Relaxed structures from a DFT study of Ti on Mo's site next to a vacancy of S in MoS2 (P63/mmc); 2H polytype, at the measured lattice

They can include metastable forms, forms that only their symmetry keeps from distorting, and reference structures, such as a clean host or a free molecule. Many lattices were held, and may come from another functional. Learned potentials proposed many of the starting structures, and made any amorphous part.

A supercell with the defect (39 Mo, 79 S and 1 Ti atoms, charge -2), relaxed in r2SCAN:
119
Lattice="12.676 0 0 1.5845 -2.7444 -12.324 1.5845 13.7222 0" pbc="T T T"
S 3.156 -1.819 -10.846
S 6.329 -1.818 -10.818
S 9.495 -1.828 -10.787
S 12.663 -1.816 -10.815
S 4.755 0.898 -10.801
S 7.918 0.911 -10.771
S 11.089 0.917 -10.772
S 14.247 0.925 -10.813
S 3.17 3.667 -10.779
S 6.333 3.654 -10.772
S 9.503 3.66 -10.769
S 12.676 3.672 -10.778
S 4.754 6.41 -10.775
S 7.915 6.401 -10.778
S 11.091 6.405 -10.781
S 14.268 6.416 -10.778
S 6.323 9.147 -10.818
S 9.51 9.143 -10.795
S 3.188 9.16 -10.806
S 12.678 9.151 -10.789
Mo 4.728 -0.965 -9.295
Ti 1.598 -0.921 -9.302
Mo 4.785 10.113 -9.297
Mo 7.907 10.07 -9.261
Mo 14.279 10.065 -9.251
Mo 7.904 -0.927 -9.229
Mo 11.077 -0.918 -9.232
Mo 3.179 1.818 -9.246
Mo 6.327 1.814 -9.226
Mo 9.502 1.827 -9.218
Mo 12.673 1.842 -9.229
Mo 4.751 4.58 -9.222
Mo 7.915 4.576 -9.218
Mo 11.092 4.582 -9.221
Mo 14.262 4.586 -9.223
Mo 3.18 7.341 -9.231
Mo 6.335 7.336 -9.229
Mo 9.503 7.321 -9.231
Mo 12.676 7.328 -9.229
Mo 11.089 10.065 -9.236
S 4.708 0.829 -7.705
S 1.606 0.865 -7.707
S 7.91 0.901 -7.671
S 11.098 0.909 -7.676
S 3.169 3.646 -7.679
S 6.325 3.648 -7.669
S 9.505 3.662 -7.668
S 12.682 3.664 -7.669
S 4.753 6.421 -7.673
S 7.915 6.419 -7.672
S 11.091 6.417 -7.674
S 14.269 6.428 -7.674
S 3.22 9.236 -7.707
S 6.317 9.222 -7.694
S 9.492 9.159 -7.693
S 12.69 9.165 -7.687
S 7.848 11.871 -7.694
S 11.08 11.886 -7.675
S 14.313 11.901 -7.709
S 1.59 -0.919 -4.64
S 4.75 -0.919 -4.638
S 7.922 -0.916 -4.639
S 11.094 -0.916 -4.641
S 3.17 1.826 -4.641
S 6.337 1.828 -4.639
S 9.508 1.829 -4.639
S 12.678 1.827 -4.64
S 1.585 4.572 -4.639
S 4.754 4.573 -4.639
S 7.923 4.574 -4.637
S 11.092 4.573 -4.637
S 3.17 7.318 -4.638
S 6.339 7.319 -4.637
S 9.508 7.318 -4.637
S 12.677 7.317 -4.638
S 4.755 10.067 -4.637
S 7.922 10.062 -4.638
S 11.093 10.061 -4.639
S 14.264 10.062 -4.641
Mo 1.586 0.913 -3.084
Mo 4.753 0.913 -3.083
Mo 7.923 0.914 -3.084
Mo 11.093 0.914 -3.084
Mo 3.17 3.657 -3.084
Mo 6.338 3.658 -3.083
Mo 9.507 3.659 -3.082
Mo 12.677 3.657 -3.083
Mo 1.586 6.402 -3.082
Mo 4.754 6.403 -3.082
Mo 7.923 6.403 -3.081
Mo 11.093 6.403 -3.081
Mo 3.17 9.148 -3.083
Mo 6.338 9.148 -3.081
Mo 9.508 9.148 -3.082
Mo 12.678 9.147 -3.084
Mo 4.753 11.892 -3.077
Mo 7.923 11.892 -3.083
Mo 11.093 11.892 -3.085
Mo 14.263 11.891 -3.085
S 3.168 1.828 -1.527
S 6.339 1.829 -1.528
S 9.508 1.829 -1.527
S 12.677 1.828 -1.527
S 1.586 4.572 -1.527
S 4.754 4.572 -1.527
S 7.923 4.573 -1.525
S 11.092 4.572 -1.526
S 3.17 7.318 -1.526
S 6.338 7.318 -1.525
S 9.508 7.318 -1.525
S 12.678 7.318 -1.526
S 1.585 10.063 -1.527
S 4.754 10.061 -1.524
S 7.924 10.063 -1.526
S 11.094 10.063 -1.528
S 3.167 12.808 -1.525
S 6.34 12.807 -1.525
S 9.509 12.807 -1.528
S 12.677 12.807 -1.528
